First-principles data

Task: estimate the rev-vdW-DF2 result for a 6-layer stack of WSe2 in AbA BcB AbA CaC BcB CaC stacking (sites lettered from the bottom, anions in capitals) (remark: not checked against measurements; sensitive to the choice of valence shells).
Answer: interlayer binding energy Eb per interface 22.49 meV/Å²

Task: estimate the rev-vdW-DF2 result for a 6-layer stack of BN in Ab Bc Ca Ab Bc Ab stacking (stacking notation starts at the bottom, capitals mark anions) (remark: not checked against measurements; this method probably binds layers somewhat too strongly).
Answer: interlayer binding energy Eb per interface 21.41 meV/Å²